Calculated properties

Calculations on RhCoTe2Br2 (space group Pm, No. 6) with HLE17 yield a hole effective mass (harmonic mean over directions) of 1.614 m_0.
Calculations on a neutral B vacancy (site 2 of 2) in Rh6B2Sn3Bi2 (space group P-62m) (26-atom cell, from the pure elements) with PET-OMat-S (machine-learned potential) yield a formation energy E_f of 1.50 eV.
Calculations on a neutral Te vacancy (next to 1 Ga and 2 In) in InGa3Se4Te2 (space group Cm) (30-atom cell) with DFT (LDA) yield a calculated max. energy gap near EF of 0.440 eV and a calculated energy of the lowest unoccupied state relative to the highest occupied state of 0.440 eV.
Calculations on La3ZnO (space group Imma) with DFT-r2SCAN yield a lattice constant a of 7.207 Å, a b of 10.07 Å and a unit-cell edge length c of 6.952 Å.